Task: estimate the r²SCAN+D3(BJ) result for SnP<sub>2</sub> (space group No. 11) (remark: doubtful).
Answer: density of states within about 0.2 eV of the Fermi level 0.096 states/eV per atom

Q: What does DFT-PBEsol give for NbMoO5 (space group Amm2)?
A: The density of states within about 0.2 eV of the Fermi level is 0.283 states/eV per atom, the spin polarisation near the Fermi level is 22.17 % and the largest spin moment on one atom is 0.269 μB.